Li3La2NpS6 [C2/m] by r2SCAN shifted to the HSE06 gap -> refractive index at long wavelengths 2.38, electronic permittivity 5.67, refractive index at 589 nm 2.73, birefringence at long wavelengths 0.217, birefringence at 589 nm 0.552, onset of direct absorption at 1 per μm 2.09 eV
La4PNTe2 [P2/m] by r2SCAN+rVV10 (remark: metallic, and in good metals electrons carry most of the heat) -> bulk over shear modulus 1.87, longitudinal sound speed 4.50 km/s, transverse sound speed 2.51 km/s, mean sound speed 2.80 km/s, Debye temperature 275 K, minimum lattice thermal conductivity 0.58 W/(m K)
Cs2SnPoSe2 [C2/m] by r2SCAN+rVV10 -> mean Bader basin volume (Cs) 41.1 Å³, mean Bader basin volume (Sn) 24.1 Å³, mean Bader basin volume (Po) 57.1 Å³, mean Bader basin volume (Se) 43.7 Å³
HfSb [Cmcm] by DFT-r2SCAN -> mean interband ε2 from 800 to 2500 nm 24
CaCoPt2Si2 [Cmmm] by DFT-r2SCAN -> reflectance (450 nm) 47 %, reflectance (550 nm) 51 %, reflectance (633 nm) 57 %, reflectance (650 nm) 58 %
Ba3Tl4Sb4 [Immm] by r2SCAN+rVV10 -> mean Bader charge (Ba) 1.32 e, mean Bader charge (Tl) -0.02 e, mean Bader charge (Sb) -0.96 e
BaSb2As [C2/m] by r2SCAN+rVV10 -> elastic constant (C46) -2.1 GPa
Cu2CdGeTeSe3 [Cm] by r2SCAN+rVV10 -> field gradient Vzz (Cu) 0.87 ×10²¹ V/m², field gradient's asymmetry (Cu) 0.99, quadrupole coupling size (Cu) 4.64 MHz, highest NQR line (Cu) 2.67 MHz, field gradient Vzz (Cd) 3.55 ×10²¹ V/m², field gradient's asymmetry (Cd) 0.02
Pd2AuZn3 [P4/mmm] by DFT-r2SCAN (remark: metallic, and in good metals electrons carry most of the heat) -> bulk over shear modulus 4.39, longitudinal sound speed 4.12 km/s, transverse sound speed 1.72 km/s, mean sound speed 1.95 km/s, Debye temperature 238 K, minimum lattice thermal conductivity 0.71 W/(m K)
TlNp2Br6 [C2/m] by r2SCAN+rVV10 -> formation energy -1.56 eV/atom
ordered K1.5Li0.5PaSe3 [C2/m] by DFT-HSE06 -> computed least direct gap 2.36 eV
Fe2WGa [Fm-3m] by DFT-r2SCAN -> computed band gap with spin-orbit coupling 0.00 eV
ordered RbSr0.5Ca0.5Br3 [P21/c] by r2SCAN+rVV10 -> volume 35.8 Å³/atom
LiFeI4 [P-42c] by r2SCAN+U+rVV10 shifted to the HSE06 gap -> computed onset above band gap 0.06 eV, onset of direct absorption at 10 per μm 2.49 eV, direct absorption at 589 nm 0.00 per μm, efficiency of an ideal solar cell 0.5 μm thick by direct absorption 16.5 %
TaRuRhGa [I-4m2] by DFT-r2SCAN -> elastic constant (C11) 345 GPa, elastic constant (C12) 200 GPa, elastic constant (C13) 197 GPa, elastic constant (C33) 367 GPa, elastic constant (C44) 116 GPa, elastic constant (C66) 162 GPa
RaEuHfZrO6 [F-43m] by DFT-r2SCAN -> net magnetic moment 0.70 μB/atom